First-principles data

crystal	system	method	remark	quadrupole coupling C_Q of ¹⁷O [MHz]	field-gradient asymmetry η
amorphous InGaZnO4 of low density (4.75 g/cm³)	O atom (bonded to 2 In and 1 Zn; 3.71 Å from the defect) at interstitial H (charge +1; as a hydroxyl; nearest metals Ga at 2.5 Å, In at 2.8 Å, In at 2.9 Å, In at 3.0 Å and In at 3.0 Å)	r²SCAN	such values missed their lab check; a learned potential made the glass; includes a lasting rearrangement of the glass; the sign means little, as η is near 1	-3.82	0.97